DFT results

amorphous InGaZnO4, Ga atom (neighbours O at 1.87, 1.87 and 1.90 Å; H at 1.77 Å; nearest metal Zn at 2.90 Å; 1.74 Å from the defect) at an O vacancy holding one H (charge 0; as H on metal; the missing O was bonded to 3 In and 1 Ga; nearest metals Ga at 1.7 Å, In at 2.0 Å, In at 2.3 Å, In at 2.5 Å and Ga at 3.4 Å) / LAK on r²SCAN geometries (remark: a learned potential made the glass; this form is never the stable one in HSE06) / integrated s spin density within the atom's PAW sphere: 0.032 electrons / α minus β p-electron population in the atom's PAW sphere: 0.055 electrons / spin-up minus spin-down d occupation in the atom's PAW sphere: 0.011 electrons